| crystal | method | remark | result |
|---|---|---|---|
| isolated Cu adatom on Ru(0001) with 25% Ti in the top layer | transition-state theory on RPBE with r2SCAN+rVV10's prefactor | not checked against measurements; the added element's arrangement is assumed | k_hop per path along the easiest direction (T = 25 °C) 3.5e+06 s⁻¹; k_hop per path along the easiest direction (T = 100 °C) 5.2e+07 s⁻¹; k_hop per path along the easiest direction (T = 250 °C) 1.1e+09 s⁻¹; k_hop per path along the easiest direction (T = 400 °C) 6.1e+09 s⁻¹ |
| a single Ni adatom on two layers of pseudomorphic Ni on Cu(111) | transition-state theory on PBEsol | not checked against measurements; the added element's arrangement is assumed; only a scale, as the barrier is under 3 kT | k_hop per path along the easiest direction (T = 100 °C) 2.2e+11 s⁻¹; k_hop per path along the easiest direction (T = 250 °C) 4.5e+11 s⁻¹; k_hop per path along the easiest direction (T = 400 °C) 6.7e+11 s⁻¹ |